{"compound": "4H-SiC(0001̄) with one H on each top C atom", "system": "etch step (*Si)3CH + F(g) → (*Si)3C• + HF(g) (F• taking H), in-plane supercell area: 0.98 nm2", "method": "HSE06-D3(BJ)//r2SCAN+rVV10", "remark": "not checked against measurements; on the hexagonally stacked one of this polytype's two terraces", "energy of the separated products relative to the separated reactants [eV]": -1.49, "reaction energy from the separated reactants to the adsorbed products, before desorption [eV]": -1.91, "desorption energy of the gaseous reaction product [eV]": 0.41}
{"compound": "c-BAs", "system": "substitutional Sc impurity at the B site", "method": "r2SCAN with HSE06 band edges", "remark": "a charge may not be stable", "upper limit of the stable charge-state range [e]": 2}